Computed values

At the DFT (PBEsol) level, the (010) facet of intermetallic VSn2 (space group Fddd) shows an electron work function of 4.3 eV.
According to r²SCAN+rVV10, Al4As2Se3 (space group Fdd2) has a total magnetic moment per atom of 0.0 Bohr magnetons per atom.
According to r2SCAN meta-GGA, the strontium cobalt nitride Sr4CoN3 (space group C2/m) has a formation enthalpy of -0.7 eV/atom.
At the r2SCAN meta-GGA level, Mg2Ta2O5 (space group C2/m) shows a formation enthalpy of -2.7 eV/atom.
At the r²SCAN+rVV10 level, MoGeBi (space group P2/c) shows a volume per atom of 22 Å³ per atom.
At the HSE06 hybrid DFT level, SrBeC2O6 (space group C2) shows a HSE06 Young's modulus of 61 GPa, a G-modulus of 24 GPa, a bulk modulus (K) of 44 GPa, a modulus of rigidity for the most compliant shear plane and direction of 6.1 GPa and a relative contribution of the least compressible direction to the bulk compressibility of -9.1 %.
At the r²SCAN+rVV10 level, the tantalum sulfide Ta2S5 (space group P21/m) shows a volume per atom of 20 Å³ per atom.
According to r²SCAN+rVV10, Zn2GaO6N (space group P21/c) has a volume per atom of 11 Å³ per atom.